Calculated properties

When La₈AgAuAl₂ (#139) is calculated with DFT-PBEsol, the near-Fermi-level density of states (DOS, window half-width ≈ 0.4 eV) is 1.009 states/eV per atom.
When SrCaPt2Ge2Si4 (Amm2) is calculated with TPSS, the near-Fermi-level density of states (DOS, window half-width ≈ 0.4 eV) is 0.304 states/eV per atom and the E_mix (ref. CaPtGeSi₂ and SrPtGeSi₂, both I4mm) is 2.109 meV/atom.
When Ti8MgCd3 (C2/m) is calculated with DFT-r2SCAN (remark: doubtful: the average over energy may be far from the value at the Fermi level itself, and can even change the other way), the near-Fermi-level density of states (DOS, window half-width ≈ 0.4 eV) is 0.656 states/eV per atom.
When HfZr3V4Sn4 (Amm2) is calculated with HSE03 (remark: doubtful: the cells may differ in a second way, such as a distortion that only some of them made, so their differences needn't come from the stated change), the near-Fermi-level density of states (DOS, window half-width ≈ 0.4 eV) is 0.495 states/eV per atom.
When La₆Te₄SO (#12) (at 2 GPa) is calculated with DFT-PBEsol, the near-Fermi-level density of states (DOS, window half-width ≈ 0.4 eV) is 0.568 states/eV per atom.
When Zr₆Al₂GaC₃ (#12) is calculated with HSE03, the near-Fermi-level density of states (DOS, window half-width ≈ 0.4 eV) is 0.303 states/eV per atom and the E_mix (ref. Zr₂GaC and Zr₂AlC, both R-3m) is 2.913 meV/atom.
We ran DFT-PBEsol on Pd₈CuAu (#65) and found that its near-Fermi-level density of states (DOS, window half-width ≈ 0.4 eV) is 1.406 states/eV per atom, its G_Hill is 50.50 GPa, its VRH Young's modulus is 139.6 GPa, its maximum phonon frequency at Γ (simulation cell) is 222.9 cm^-1, its E_mix (ref. Pd₄Cu and Pd₄Au, both I4/mmm) is -1.330 meV/atom and its Poisson's ratio (Voigt–Reuss–Hill average) is 0.382.
We ran DFT-PBEsol on Cu₂HgSnS₃Te (#8) and found that its near-Fermi-level density of states (DOS, window half-width ≈ 0.4 eV) is 0.145 states/eV per atom, its G_Hill is 22.48 GPa, its VRH Young's modulus is 60.65 GPa, its maximum phonon frequency at Γ (simulation cell) is 318.2 cm^-1, its Poisson's ratio (Voigt–Reuss–Hill average) is 0.349 and its longitudinal sound velocity v_l (polycrystalline) is 3.983 km s⁻¹.
We ran WC on Ta5Nb3Pt2 (Amm2) and found that its near-Fermi-level density of states (DOS, window half-width ≈ 0.4 eV) is 1.034 states/eV per atom.
When Ca₂Pd₂Ru₂SiGe₃ (#5) is calculated with AM05, the near-Fermi-level density of states (DOS, window half-width ≈ 0.4 eV) is 0.422 states/eV per atom.
When Ta₂PdRu₅Si₄ (#139) is calculated with DFT-PBEsol, the near-Fermi-level density of states (DOS, window half-width ≈ 0.4 eV) is 0.455 states/eV per atom, the G_Hill is 93.42 GPa, the VRH Young's modulus is 250.0 GPa, the maximum phonon frequency at Γ (simulation cell) is 398.6 cm^-1, the Poisson's ratio (Voigt–Reuss–Hill average) is 0.338 and the longitudinal sound velocity v_l (polycrystalline) is 5.869 km s⁻¹.